First-principles data

| compound | symmetry | method | elastic shear modulus [GPa] | Young's modulus [GPa] | ν | crystallographic density D_x [g cm⁻³] | B [GPa] | universal anisotropy index A^U |
|---|---|---|---|---|---|---|---|---|
| orthorhombic BaTm2NiO5 | Immm | r2SCAN+U | 82.4 | 210 | 0.27 | 8.58 | 153 | 0.64 |